Computed values

At the LAK on r2SCAN geometries level, rhombohedral InGaZnO4 (R3m) with Nb substituting for 11.1% of the Zn (1.4×10²¹ dopants per cm³) (ordered uncharged dopants in a crystal with separate gallium and zinc layers, r2SCAN-optimized lattice of the undoped material, spin-orbit effects ignored) (remark: not checked against measurements; the Fermi level is uncertain) shows an EF relative to the CB edge of 1.296 eV.
At the r2SCAN on r2SCAN+rVV10 geometries level, one Cl2 molecule in amorphous Si40C44H60 (SiC:H, [H] = 42 at.%) (lowest-energy interstitial site of one cell, centre 2.26 Å from the nearest pristine host atom, shortest contact with the host Cl···H 2.22 Å) (remark: not checked against measurements; the glass is a bond-switching model; for the intact gas, which may also react with the glass) shows a binding energy of the dissolved species in the host (free gas as zero, negative if bound) of 1.03 eV.
At the r2SCAN+rVV10 with PBEsol's Born charges and ε∞ level, anatase TiO2 with 2 Sc for Ti and 2 interstitial Li in 8 formula units (lowest arrangement found, stress-free, space group P-1, the ideal anatase cell's axes a ≤ b, single domain at 0 K and fixed strain) (remark: this method missed its lab check; functionals give different space groups) shows an εr along b between E = −1 and +1 MV/cm of 115, a field-induced polarization along b at 1 MV/cm of 10.10 μC cm⁻² and an energy storage density at 1 MV/cm along b of 3.95 J/cm³.
According to CCSD(T)//ωB97X-D3(BJ), the gas-phase dissociative electron attachment e⁻ + PtH → Pt⁻ + H (remark: not checked against measurements) has a thermochemical onset at 0 K of 1.35 eV.
At the DFT-HSE06 level, cubic Ta3Al2C (P4132) (r2SCAN-relaxed structure) shows an areal ballistic conductance for transport normal to the (001) plane of 0.219 ×10¹⁵ S/m², an areal ballistic conductance for transport normal to the (110) plane of 0.208 ×10¹⁵ S/m² and an areal ballistic conductance for transport normal to the (111) plane of 0.208 ×10¹⁵ S/m².
According to DFT-HSE06, a-In-Ga-Zn-O (In:Ga:Zn = 5:1:6) containing an H_i defect (mean over 3 sites with 2 In around the site, Fermi level at the conduction band minimum, against ½H2) (remark: a learned potential made the glass; not checked against measurements) has a formation energy E_f of the -1 charge state (-1 state restricted to the hydride) of 1.31 eV.
According to r2SCAN ΔSCF on r2SCAN+rVV10 geometries, an O atom (in C5HF6O2; bonded to C, and to Zr of the surface; one of 2 alike) of reacted hexafluoroacetylacetone (enol) (split into C5HF6O2 (on Zr) and H (on O)) on (-111)-oriented monoclinic ZrO2 after surface hydroxylation (4.5 × 10¹⁴ OH/cm² in bridging sites) (coverage 0.75 × 10¹⁴ cm⁻²) (remark: not checked against measurements; other products may be lower) has an initial-state part of the O 1s shift (relative to O bonded to C in gaseous Hhfac) of -0.51 eV.
According to DFT-HSE06, orthorhombic Sr3Rh8B6 (Fmmm) (r2SCAN-relaxed structure, a < b < c) has an average carrier speed at the Fermi level of 5.62 ×10⁵ m/s.
At the DD-PBE0 level, interstitial H in loosely packed, low-density amorphous InGaZnO4 (5.53 g/cm³) (mean over samples, EF = Ec, versus ½H2) (remark: a learned potential made the glass; the activation energy is too high, to judge by measurements) shows an E_f + Em (lowest formation energy, long-range migration barrier), q = +1 of 0.85 eV.
At the DFT-HSE06 level, tetragonal (P42/nmc) Hf0.75Zr0.25O2 with La on 6.25% of the cation sites and compensating vacancies on 1.56% of the O sites (stress-free, one quasi-random Hf23Zr7La2O63 cell) (remark: not checked against measurements; the tetragonal cell is distorted, and is tetragonal only on average; the cell is held, and may deform if free) shows an ε∞ (mean) of 4.47.
According to CCSD(T)//ωB97X-D3(BJ), the gas-phase dissociative electron attachment e⁻ + InMe2(NH2) → InMe2 + NH2⁻ (remark: not checked against measurements) has a thermochemical onset at 0 K of 2.59 eV.
At the rev-vdW-DF2 on r2SCAN+rVV10 geometries level, one Ar atom in borophosphosilicate glass with three B and two P to 14 Si (modelled as Si28B6P4O75) (at one cell's lowest site, centred 3.11 Å from the nearest atom of the undisturbed glass, closest contact Ar to O 3.14 Å) (remark: not checked against measurements; the glass is a bond-switching model) shows a binding energy of the dissolved species in the host (free gas as zero, negative if bound) of -0.17 eV.
At the ωB97X-D3(BJ) level, the gas-phase ligand exchange SiH(N(CH3)2)3 + AlH3 → SiH2(N(CH3)2)2 + AlH2(N(CH3)2) shows a ΔS_rxn at 298 K and 1 bar of 27.4 J/(mol K) and a ΔZPE_rxn of 7.4 kJ/mol.
According to B2GP-PLYP-D3(BJ)//ωB97X-D3(BJ), gaseous Sb(SH) (name: (sulfanyl)antimony) (remark: the singlet is spin-contaminated, so the true gap is probably about twice this) has an electronic energy of the singlet state with respect to the triplet state of 0.24 eV.
At the DD-PBE0 level, N on O's site in amorphous In-Ga-Zn oxide (In:Ga:Zn = 5:1:3) (at an O site originally bonded to In at 2.07 Å, Zn at 2.15 Å, In at 2.23 Å, In at 2.34 Å) (remark: a learned potential made the glass; not checked against measurements, and a related check on crystals missed; one site in one model; may include the glass's own relaxation) shows a (−1/+1) transition level below the conduction band of 0.74 eV and a (−1/+1) transition level above the valence band of 2.23 eV.
According to r2SCAN+rVV10, pyrrole adsorbed on a-Si3N4 with 4.3 NH2/nm² and 4.3 NH/nm² (slab cell with a surface area of 1.16 nm²) (remark: one patch of a glass that a learned potential made; the slab has a lower form) has a dipole moment change per cell upon adsorption (positive end outward = positive) of -0.38 e Å, a ZPE correction to the adsorption energy of 0.04 eV and a harmonic ΔS of adsorption at 250 °C and 1 bar of -152 J/(mol K).
At the r2SCAN+rVV10 level, the etch step (*O)2Si(OH)2 + HF(g) + NH3(g) → (*O)SiF(OH)2 + *OH + NH3(g) (HF breaking the Si-O back bond, with NH3 as the proton's relay) on SiO2(0001) (α-quartz) with a surface hydroxyl density of 9.7 nm⁻² in the form of geminal silanols (A = 1.44 nm² per surface cell) (remark: not checked against measurements) shows an E_ads of both molecules together before reaction (negative if bound) of -1.25 eV, an E_rxn, isolated reactants to isolated products of 0.43 eV, a ΔE_rxn (separated reactants → separated products, most favourable site found) of -0.32 eV and an E(adsorbed products) − E(separated reactants) of -0.24 eV.
At the rev-vdW-DF2 level, the reaction TiCpCl3(g) + 21/2 SiH2Cl2(g) → TiSi2(s) + CpH(g) + 7 SiHCl3(g) + 3/2 SiCl2(g) + 13/2 H2(g) (remark: this method missed its lab check, putting depositions too far uphill) shows an electronic energy of reaction of 2.25 eV, a Gibbs reaction energy at 200 °C, all gases at 1 bar each of -0.18 eV, a Gibbs reaction energy at 300 °C, all gases at 1 bar each of -0.62 eV and a Gibbs reaction energy at 400 °C, all gases at 1 bar each of -1.07 eV.
According to harmonic transition-state theory on optB88-vdW//rev-vdW-DF2, MoO2Cl2* → MoOCl2* + O* on Mo(110) precovered with 6.2 O/nm² (lateral cell area: 1.12 nm²) (remark: the same calculation in rev-vdW-DF2 missed its lab check on clean surfaces' barriers; the layer rearranges into a higher form than its reference, and a lower one may exist; an adsorbed state may be short-lived) has a log10 of the reverse rate constant in s⁻¹ at 300 °C, per site at unit coverages of 8.2.
According to transition-state theory with Eckart tunneling on PW6B95-D3(BJ)//ωB97X-D3(BJ), gas-phase silyl group transfer between SnCl4 and SiH2Cl2 producing Sn(SiHCl2)Cl3 and HCl (remark: not checked against measurements) has a log₁₀ of the rate coefficient in cm³ molecule⁻¹ s⁻¹ at 100 °C in the high-pressure limit of -41.9, a log₁₀ of the rate coefficient in cm³ molecule⁻¹ s⁻¹ at 200 °C in the high-pressure limit of -36.1, a log₁₀ of the rate coefficient in cm³ molecule⁻¹ s⁻¹ at 300 °C in the high-pressure limit of -32.2 and a log₁₀ of the rate coefficient in cm³ molecule⁻¹ s⁻¹ at 400 °C in the high-pressure limit of -29.5.
According to DFT-r2SCAN, a Ga atom (bonded to 4 O; to 5 O without the defect; 2.38 Å from the defect) at an O vacancy holding one H (charge +1; as H on metal; the missing O was bonded to 2 In and 2 Ga; nearest metals Ga at 2.1 Å, In at 2.2 Å, In at 2.2 Å, Ga at 2.4 Å and In at 3.5 Å) in a-InGaZnO (In:Ga:Zn = 3:2:1) (remark: not checked against measurements; a learned potential made the glass; without the cell's charged background, about 0.2 eV higher per unit of positive charge; with the core hole its sign may differ) has a Ga 1s binding energy shift without final-state effects, relative to the Ga average in the defect-free film of 0.15 eV and an initial-state contribution to the Ga 1s binding energy shift, referenced to the same atom with no defect present of 0.18 eV.
According to DD-PBE0 on r2SCAN geometries, an In atom dissolved interstitially in amorphous SiOCN with 11% H content (in charge state +1, mean value across supercells) (remark: not checked against measurements; the glass is a bond-switching model) has a migration barrier over 10 Å from the lowest-energy site of 1.31 eV.
According to r2SCAN+rVV10 on rescaled PBEsol geometries, (100) cleavage of cubic Co (Fm-3m) (interlayer spacing 1.73 Å at the cleavage plane) (remark: not checked against measurements) has a relaxed W_sep (1×1 cell, total for the two surfaces) of 5.62 J m⁻², a sum of the unrelaxed surface energies of the two cleavage faces (γ1 + γ2) of 5.67 J m⁻² and a σ_max of the rigid traction–separation curve (estimated at the PBEsol peak position) of 36.4 GPa.
According to HISS, interstitial F in amorphous In-Zn oxide (In:Zn = 1:1) (at a site where it rests at charge -1 as a fluoride ion, with F bonded to In at 2.02 Å, Zn at 2.05 Å, Fermi level at the conduction band minimum, against ½F2) (remark: a learned potential made the glass; not checked against measurements; one site in one model) has a defect formation energy, q = -1 of -2.94 eV.